r2SCAN run on SrIr₄Ge₆ in I-42m finished: dNN(Ir–Ge) = 2.40 Å, dNN(Sr–Ir) = 3.13 Å
r2SCAN run on RuRhAlGe in F-43m finished: dNN(Rh–Al) = 2.59 Å, dNN(Ru–Al) = 2.59 Å, dNN(Ru–Ge) = 2.59 Å
r²SCAN+U run on PbCoPuO₆ in P-31c finished: dNN(Co–O) = 1.92 Å, dNN(Pu–O) = 2.01 Å, dNN(Pb–O) = 2.51 Å
r²SCAN+rVV10 run on Ba₂Ca₂Rh in C2/m finished: dNN(Ca–Rh) = 2.80 Å, dNN(Ba–Rh) = 2.87 Å
r2SCAN run on Sc₅Si₂S₂ in Cmce finished: Si–Si nearest-neighbor distance = 2.49 Å, dNN(Sc–S) = 2.68 Å
r2SCAN run on Ta₈Pt in I4/mmm finished: Ta–Ta nearest-neighbor distance = 2.83 Å, dNN(Ta–Pt) = 2.84 Å
r2SCAN run on Na₃U₂VS₆ in C2/m finished: dNN(V–S) = 2.61 Å, dNN(U–S) = 2.75 Å, dNN(Na–S) = 2.86 Å
r2SCAN run on Lu₆Ni₂Ga in Immm finished: Ni–Ni nearest-neighbor distance = 2.33 Å, dNN(Lu–Ni) = 2.66 Å, dNN(Lu–Ga) = 2.92 Å
r2SCAN run on Yb₂GaPO₆ in I4/m finished: dNN(P–O) = 1.74 Å, dNN(Ga–O) = 1.99 Å, dNN(Yb–O) = 2.42 Å
r2SCAN run on ScMgAu4Al2 in R-3m finished: dNN(Mg–Au) = 2.73 Å, dNN(Au–Al) = 2.75 Å, dNN(Sc–Au) = 2.84 Å
r²SCAN+rVV10 run on C₂₀H₂₄N₂O₆S₂ in P-1 finished: dNN(H–N) = 1.02 Å, dNN(C–H) = 1.08 Å, dNN(C–O) = 1.22 Å, C–C nearest-neighbor distance = 1.39 Å, dNN(O–S) = 1.43 Å
r2SCAN run on Sc₃Cu₄Ga₂ in C2/m finished: dNN(Cu–Ga) = 2.43 Å, dNN(Sc–Cu) = 2.75 Å
r²SCAN+U run on Ba₂CuIrO₆ in I4/mmm finished: dNN(Ir–O) = 1.92 Å, dNN(Cu–O) = 1.99 Å, dNN(Ba–O) = 2.79 Å
r2SCAN run on ordered Hf₀.₅Zr₀.₅Si in Pmc2₁ finished: Si–Si nearest-neighbor distance = 2.46 Å, dNN(Hf–Si) = 2.72 Å, dNN(Zr–Si) = 2.72 Å
r2SCAN run on Ca₂La₃Pd₄ in P2₁/c finished: Pd–Pd nearest-neighbor distance = 2.82 Å, dNN(La–Pd) = 2.94 Å, dNN(Ca–Pd) = 3.16 Å
r²SCAN+U run on AlCrF6 in Fm-3m finished: dNN(Al–F) = 1.80 Å, dNN(Cr–F) = 1.90 Å